First-principles data

| formula | case | functional | remark | result |
|---|---|---|---|---|
| amorphous Al2O3 with 7.2 OH per nm² | reaction Ru(acac)2(CO)2 → Ru(acac)2(CO)* + CO (Ru(acac)2(CO)2 = bis(acetylacetonato)dicarbonylruthenium), 2.22 nm² cell, gas at 10 Pa | transition-state theory on HSE06-D3(BJ)//r2SCAN+rVV10 | r2SCAN+rVV10 missed its lab check on sticking probabilities; a higher saddle may lie on the way; an unconfirmed saddle; an upper limit; one patch of a glass that a learned potential made; the slab has a lower form; with estimated vibrations | log10 of the net rate per site in s⁻¹ at 150 °C, ignoring competing reactions -8.9; log10 of the net rate per site in s⁻¹ at 250 °C, ignoring competing reactions -7.2; log10 of the net rate per site in s⁻¹ at 350 °C, ignoring competing reactions -6.6; log10 of the net rate per site in s⁻¹ at 450 °C, ignoring competing reactions -6.1 |
| hydroxylated ZrO$_{2}$($\bar{1}$11) in the monoclinic phase, with 4.5 bridging OH/nm² | reaction MoCl5 → MoCl4* + Cl* at a full inhibitor layer of butanal (bound by butanal + H* → C4H9O*; 3.0 per nm²), less one molecule per cell,, 1.33 nm² cell | optB88-vdW//r2SCAN+rVV10 | not checked against measurements; an unconfirmed saddle; the true top may be higher | E$_{TS}$ − E(separated reactants) -2.54 eV; shift of the transition-state energy by the inhibitor, inhibited less uninhibited surface, each at its best site 0.19 eV |